First-principles data

At the r2SCAN with HSE06 band edges level, the Cr_i defect in ZnInGaO4 (R3m, no. 160) (remark: a lower state may be missing; less sure for a partly filled d or f shell; an unsure finite-size correction; the host's gap may be too narrow; the guest may have taken a host atom's site) shows a (4+/3+) defect level above the top of the valence band of 1.17 eV and a (4+/3+) defect level below the bottom of the conduction band of 1.86 eV.

According to r2SCAN+rVV10, wurtzite-type AlN with indium on 25% of the cation sites, segregated to every second (0001) plane (homogeneous ferroelectric switching via the layered hexagonal (h-BN-like) state, Al36In12N48 supercell, zero external stress) has a mean distance moved by the anions relative to the cations of 1.273 Å and an anion effective charge Z_eff averaged over its displacement of -2.96 e.

According to DFT (r2SCAN), an O atom (bonded to 2 In and 1 Ga; 3.39 Å from the defect) at an O vacancy (charge +2; the missing O was bonded to 2 Ga and 1 Zn; nearest metals Ga at 2.1 Å, Zn at 2.4 Å, Zn at 3.1 Å, Ga at 3.2 Å and Zn at 3.5 Å) in amorphous In-Ga-Zn oxide (In:Ga:Zn = 1:1:2) (remark: such values missed their lab check; a learned potential made the glass) has a ¹⁷O quadrupole coupling constant (C_Q) of 5.28 MHz and an asymmetry parameter of the nuclear quadrupole interaction of 0.26.

According to harmonic transition-state theory on rev-vdW-DF2, the reaction CH3F* → CH3* + F* on Si-terminated NiSi2(111) (remark: this method missed its lab check on barriers; a structure isn't fully relaxed) has a log10 of the forward rate constant in s⁻¹ at 200 °C of 5.9, a log10 of the forward rate constant in s⁻¹ at 300 °C of 7.0, a log10 of the forward rate constant in s⁻¹ at 400 °C of 7.8, a base-10 logarithm of the per-site reverse rate constant in s⁻¹ at 300 °C and unit coverages of -15.0 and a log10 of the reaction probability per incident gas molecule at 300 °C of -5.5.

At the DFT (PBEsol) level, NiAl (CsCl prototype), Σ5 (310)[001] symmetric tilt GB, Ag on Al site (one solute per 0.78 nm² of boundary area) (remark: not checked against measurements) shows a Rice-Wang strengthening energy per solute atom (positive = strengthening, negative = embrittling), solute left at its as-cleaved site of 0.20 eV.

At the HSE06 (partly with r2SCAN force constants) + T-matrix and Boltzmann transport level, substitutional vanadium on the Si site in 3C-SiC (+1 charge state, excluding phonon scattering by free carriers) (remark: the same calculation in r2SCAN missed its lab check on dopants that give free carriers; the defect's scattering is probably a little low; may not be converged in the phonon mesh; from a small supercell, whose images affect the defect strongly) shows a defect density required to reduce the lattice thermal conductivity by 10% at 300 K of 7.5e+18 per cm³ and a defect density required to reduce the lattice thermal conductivity by 50% at 300 K of 1.4e+20 per cm³.

According to DFT (PBEsol), TaNi2TeSe (Pnma, no. 62) (r2SCAN-optimized geometry with lattice parameters b < a < c) (remark: without dispersion, so weakly bound layers or chains may lie too far apart) has an average Fermi velocity of 3.24 ×10⁵ m/s.

At the r2SCAN+rVV10 level, lone molybdenum atom on a free-standing one-layer 1T-PtSe2 membrane with one missing Se atom in the top face (as adsorbed, bottom-side approach) (remark: this method missed its lab check) shows a z (mid-plane of the sheet = 0) of -2.80 Å.

According to ωB97M-V//ωB97X-D3(BJ), the gas-phase dissociation WF5(SMe)⁻ → WF4(SMe) + F⁻ (remark: not checked against measurements) has an energy of dissociation at 0 K of 3.98 eV.

At the hybrid DFT (HSE06) level, H-decorated O vacancy near the interface of amorphous HfO2 on amorphous InGaZn4O7 (depth in a-HfO2 = 1.0 Å, relative to interface 1) (remark: one site in one model; shallow levels aren't counted; the passivant doesn't stay bonded at the defect; includes a wider rearrangement of the stack; its depth differs with its charge) shows a stable charge state q for any E_F in the a-InGaZn4O7 gap of 3 e.

According to optB88-vdW//r2SCAN+rVV10, the reaction Ru(tmm)(CO)3 → Ru(tmm)(CO)2* + CO* (Ru(tmm)(CO)3 = tricarbonyl(trimethylenemethane)ruthenium) at a full inhibitor layer of butanethiol (bound by BuSH → C4H9S* + ½ H2; 6.1 per nm²), less one molecule per cell, on clean Cu(111) (A = 1.48 nm² per cell) (remark: not checked against measurements; from a constrained structure, not a true saddle; the inhibitors move aside, over an unknown barrier) has an apparent barrier (transition state vs. separated reactants) of 2.47 eV, an energy barrier with respect to the adsorbed state of 3.23 eV and an E_TS(inhibited) − E_TS(uninhibited), each at its best site of 2.51 eV.

At the LAK on r2SCAN geometries level, an In atom (bonded to 6 O; 3.49 Å from the defect) at interstitial H (charge -1; as H on metal; nearest metals In at 1.8 Å, In at 1.9 Å, Ga at 2.8 Å, Ga at 3.2 Å and In at 3.5 Å) in amorphous indium-gallium oxide (3:1 In:Ga) (remark: such values missed their lab check, which had only other elements; a learned potential made the glass; usually not the lowest form at this charge; the sign means little, as η is near 1) shows a ¹¹⁵In NQCC (C_Q) of -232 MHz.